compound, symmetry, functional, result
LaSmN2, "P4/mmm, No. 123", r2SCAN, spin polarization near the Fermi level 88.46 %; largest atomic spin magnetic moment 4.948 μ_B
Sr3Pd4Sb4, Immm, r2SCAN+SOC, electronic DOS in a window of about ±0.4 eV centered on the Fermi energy 0.445 states/eV per atom